{"formula": "clean Ru(0001)", "case": "reaction C2H5S* → C2H5* + S* at a full inhibitor layer of diethyl disulfide (bound by Et2S2 → 2 C2H5S*; 2.5 per nm²), 1.57 nm² surface unit cell", "xc": "RPBE//r2SCAN+rVV10", "remark": "r2SCAN+rVV10 missed its lab check on layers' densities and losses", "energy barrier to reaction [eV]": 0.60}